{"formula": "interstitial Cl in amorphous In-Ga oxide (In:Ga = 1:2)", "case": "Fermi level at the conduction band minimum, against ½Cl2", "xc": "HSE06 (relaxed in HSE06)", "remark": "a learned potential made the glass; not checked against measurements", "standard deviation over sites of the formation energy (charge -1) [eV]": 0.13}